compound, symmetry, case, method, remark, result
"MFM capacitor at V = 0 (film: Pca21 HfO₂ (001), both electrodes: ZrB₂ (0001) with Zr termination)", -, "8 cation planes thick, AlB2-type ZrB2 strained to fit the film, abrupt single-domain model, polarization counted from cubic fluorite, at the interface that the polarization points away from", r2SCAN+rVV10, not checked against measurements, interfacial separation (outermost film cations to first electrode plane) 2.96 Å; first-layer buckling of the electrode 0.15 Å; σ_Bader (electrode half next to the interface) 6.22 e/nm²; mean O Bader charge (outermost O sites of the film) -1.40 e; z(outermost O) − z(outermost cations) in the film (z pointing outward) 1.63 Å
ordered Mg₀.₂₅Zn₀.₇₅Se, "P4̄3m, no. 215", "interstitial As (Asᵢ), atomically ordered alloy", r2SCAN with HSE06 band edges, a lower state may be missing; a charge may not be stable; the host's gap may be too narrow, (+1/0) level relative to the valence band maximum 1.68 eV; (+1/0) level's depth below the conduction band minimum 0.96 eV; (0/-1) level relative to the valence band maximum 1.77 eV; (0/-1) level's depth below the conduction band minimum 0.86 eV
uncoated rutile-phase GeO₂(110), -, "ordered monolayer of the carboxylic acid C13H26O2 (R-COOH → RCOO* + H*, R = dodecyl, H* on a surface anion), packing density 3.74 molecules/nm², 2 per supercell", rev-vdW-DF2, sensitive to the slab's thickness, gauche defect count of the molecular tails 0 per cell; average number of bonds formed with the substrate 1.5 per molecule; bond length ⟨r(O_mol–Ge_surf)⟩ 2.01 Å
tantalum nitride Ta₂N, "P3̄m1, no. 164", "free-standing 1.17 nm thick (01-11) film, atomic layers: 15, termination: Ta on N (both surfaces), as-cut outer layer spacing: 0.18 Å", DFT-r2SCAN, -, density of states at the Fermi level 0.597 states/(eV atom)
P-for-Mo substitution at the CSL interface of tetragonal MoSi₂(110) and TiN(111) (N-terminated), -, "0.71 nm² of interface per solute atom, surface cell ratio 4:9, relative rotation 0.1°, residual TiN strain 0.9% / 0.6%", RPBE, "the same calculation in r2SCAN missed its lab check; an idealized interface, with no sites tried inside the TiN; the fracture surfaces are metastable", "Rice-Wang change in work of separation per solute atom, solute on the MoSi₂ fracture surface (negative if embrittling) -2.90 eV"
2H-MoS₂, -, "pair made of Se substituting for S and Cl substituting for S (Se(S)–Cl(S)), 2H polytype, at the measured lattice, charge +1, atom: Mo with 4 S at 2.39 to 2.40 Å, 1 Cl at 2.46 Å and 1 Se at 2.52 Å, 2.5 Å from the defect", HSE06 ΔSCF on r2SCAN geometries, "such values missed their lab check, which had only other elements", binding-energy shift of the Mo 3d photoemission peak from its position in the defect-free material 0.55 eV
reaction Co(Me-amd)2(g) + 3/2 chd(g) → Co(s) + 13/2 C2H4(g) + 4 HCN(g), -, "Me-amd: N,N'-dimethylacetamidinate, chd: 1,3-cyclohexadiene", ωB97M-V with measured sublimation enthalpies, this method missed its lab check, ΔH_298K for the reaction 6.17 eV
amorphous InGaZnO_x (In/Ga/Zn molar ratio 10/1/1), -, "In atom (bonded to 6 O; 3.12 Å from the defect) at interstitial H (charge +1; as a hydroxyl; nearest metals In at 2.5 Å, In at 2.6 Å, In at 2.6 Å, In at 2.8 Å and In at 3.1 Å)", DFT-r2SCAN, "such values missed their lab check, which had only other elements; a learned potential made the glass; includes a lasting rearrangement of the glass; the sign means little, as η is near 1", C_Q(¹¹⁵In) -166 MHz; asymmetry ηQ of the quadrupole coupling tensor 0.93